Computed values

According to r2SCAN, Na3 O4 Ru1 [C2/m] has a B/G ratio of 1.55, a longitudinal sound velocity of 5.80 km s⁻¹, a vt of 3.42 km s⁻¹, a mean sound speed of 3.79 km s⁻¹, a Debye temp. of 497 K and a κL,min of 1.4 W/(m·K).